1. dehydrated a-SiO₂ surface carrying free OH groups (1.4 per nm²) alongside strained, exposed Si atoms, surface O atom (bonded to H and Si; donating an H bond to O; 0.8 Å below the adsorbate-free surface's top heavy atom) beside reacted BuPO3H2 (split into C4H10O3P (on Si) and H (on O)), coverage = 0.69/nm2: PBEsol ΔSCF on r2SCAN+rVV10 geometries (remark: its lab check passed, but had no case like this; one small patch, and a learned potential made the glass; the surface is metastable, as it has a lower form; other products may be lower) core-level O 1s binding energy (from the vacuum level of the adsorbate-free surface, calibrated to one measured line) 537.62 eV, core-level O 1s binding-energy shift (relative to the substrate's own line) -0.55 eV